Relaxed structures from a DFT study of HfCp(NMe2)3 adsorbed on β-Si3N4(0001) with 6.0 NH2 and 6.0 NH per nm²

They can include metastable forms and reference structures, such as a clean host or a free molecule. Learned potentials proposed many of the starting structures, and made any amorphous part.

A slab (C11H68HfN72Si45), relaxed in r2SCAN+rVV10 with the first 60 atoms held:
197
Lattice="13.1581 0 0 -6.5791 11.3953 0 0 0 33" pbc="T T F"
H 10.907 0.976 5
H 6.859 1.361 5
H 1.971 1.461 5
H 4.328 4.775 5
H 0.28 5.159 5
H 8.55 5.26 5
H -2.251 8.573 5
H 6.859 8.957 5
H 1.971 9.058 5
H 4.546 1.866 5.36
H -0.657 2.727 5.36
H 9.268 3.005 5.359
H -2.033 5.664 5.36
H 5.922 6.525 5.36
H 2.689 6.803 5.359
H 4.546 9.463 5.36
H -0.657 10.323 5.36
H -3.89 10.602 5.359
N 8.772 0 6.197
Si 10.487 0.212 6.197
Si 7.731 1.379 6.197
Si 1.52 2.207 6.197
N -0.203 2.392 6.197
N 4.609 2.426 6.197
N 8.752 2.779 6.197
N 2.193 3.798 6.197
Si 3.908 4.011 6.197
Si 1.152 5.177 6.197
Si 8.099 6.006 6.197
N -1.97 6.225 6.197
N 6.376 6.191 6.197
N 2.173 6.577 6.197
N -4.386 7.597 6.197
Si -2.672 7.809 6.197
Si 7.731 8.975 6.197
Si 1.52 9.804 6.197
N -0.203 9.989 6.197
N 4.609 10.023 6.197
N -4.406 10.375 6.197
N 4.386 0 7.649
N 10.985 1.02 7.649
N 1.97 1.372 7.649
N 6.782 1.406 7.649
Si 5.059 1.591 7.649
Si -1.152 2.42 7.649
Si 9.251 3.586 7.649
N -2.193 3.799 7.649
N 4.406 4.818 7.649
N 0.203 5.205 7.649
N 8.549 5.171 7.649
Si -1.52 5.389 7.649
Si 5.427 6.218 7.649
Si 2.672 7.384 7.649
N 4.386 7.597 7.649
N -2.173 8.617 7.649
N 1.97 8.969 7.649
N 6.782 9.003 7.649
Si 5.059 9.188 7.649
Si -1.152 10.017 7.649
Si -3.908 11.183 7.649
N 8.772 0 9.131
Si 10.493 0.201 9.101
Si 7.737 1.39 9.102
Si 1.506 2.207 9.104
N -0.219 2.392 9.095
N 4.616 2.413 9.095
N 8.759 2.792 9.094
N 2.193 3.798 9.134
Si 3.914 3.999 9.102
Si 1.159 5.189 9.102
Si 8.085 6.006 9.102
N -1.963 6.211 9.094
N 6.36 6.191 9.094
N 2.181 6.59 9.095
N -4.387 7.598 9.132
Si -2.666 7.797 9.101
Si 7.737 8.988 9.103
Si 1.506 9.805 9.102
N -0.219 9.989 9.095
N 4.617 10.01 9.095
N -4.399 10.39 9.096
N 4.385 0 10.65
N 10.992 1.001 10.555
N 1.95 1.377 10.56
N 6.792 1.42 10.556
Si 5.073 1.588 10.557
Si -1.162 2.407 10.557
Si 9.245 3.6 10.557
N 10.964 3.796 10.647
N 4.412 4.802 10.555
N 0.216 5.219 10.557
N 8.532 5.174 10.556
Si -1.505 5.382 10.554
Si 5.416 6.208 10.554
Si 2.667 7.401 10.557
N 4.386 7.598 10.648
N -2.167 8.598 10.555
N 1.949 8.972 10.556
N 6.794 9.021 10.559
Si 5.073 9.186 10.558
Si -1.164 10.005 10.556
Si -3.912 11.199 10.558
N -0.154 2.432 11.939
N 4.559 2.454 11.939
N 8.75 2.724 11.938
N -2.022 6.244 11.935
N 6.426 6.225 11.932
N 2.176 6.525 11.94
N -0.162 10.015 11.94
N 4.554 10.048 11.941
N -4.396 10.314 11.94
Si 10.468 0.228 12.016
Si 7.719 1.363 12.02
Si 1.542 2.215 12.024
Si 3.902 4.03 12.021
Si 1.144 5.165 12.021
Si 8.118 6.006 12.018
Si -2.68 7.819 12.015
Si 7.725 8.956 12.02
Si 1.532 9.805 12.019
N 2.196 3.805 12.194
N -4.384 7.596 12.185
N 2.186 11.393 12.178
H 4.134 1.82 12.616
H 9.509 2.67 12.618
H -0.492 3.119 12.612
H -2.448 5.612 12.613
H 2.936 6.476 12.618
H 6.088 6.904 12.614
H 4.114 9.415 12.609
H -3.627 10.25 12.608
H -0.5 10.694 12.622
N 10.906 1.148 13.406
N 6.719 1.293 13.429
N 2.104 1.361 13.413
N 4.361 4.944 13.414
N 0.134 5.102 13.426
N 8.677 5.175 13.427
N -2.235 8.714 13.425
N 6.719 8.887 13.423
N 2.099 8.976 13.427
H 1.832 0.389 13.473
H 11.886 1.371 13.503
H 5.344 5.154 13.516
H -0.547 5.842 13.524
H 6.002 9.59 13.53
H 6.054 2.042 13.56
H 8.373 4.221 13.56
H 1.792 8.024 13.566
H -1.254 8.92 13.552
H 10.53 0.816 14.284
H 7.221 1.093 14.283
H 2.039 1.826 14.309
H 3.963 4.621 14.284
H 0.64 4.953 14.288
H 8.615 5.709 14.282
H -2.655 8.37 14.277
H 7.192 8.683 14.292
H 2.049 9.514 14.28
H 4.174 2.362 15.131
H 6.655 11.204 15.066
H 2.235 3.945 15.194
H -0.152 2.47 15.268
H -4.259 10.59 15.373
H -2.648 10.085 15.859
C 12.933 0.351 15.95
C -0.347 1.757 16.056
C 4.068 2.258 16.222
H -4.042 9.049 16.228
C -3.702 10.098 16.174
C 2.261 3.808 16.289
H 4.402 1.257 16.495
N 2.694 2.475 16.65
H 4.747 2.989 16.689
H 1.263 4.023 16.677
H 2.943 4.573 16.693
C 5.994 11.181 17.197
C -0.778 2.061 17.365
H 5.99 10.127 17.437
N -3.862 10.785 17.438
Hf 1.571 1.064 17.616
H -0.957 3.049 17.765
C 12.236 0.843 18.074
H -2.023 10.096 18.212
C -3.091 10.133 18.475
H -3.417 9.092 18.63
H 11.922 0.745 19.102
H 3.016 3.275 19.301
H -3.186 10.668 19.419
N 1.882 1.536 19.571
C 2.568 2.692 20.107
H -5.761 11.236 20.228
C 1.291 0.743 20.628
H 1.885 3.349 20.668
H 3.369 2.395 20.8
H 0.528 1.301 21.193
H 2.053 0.413 21.35
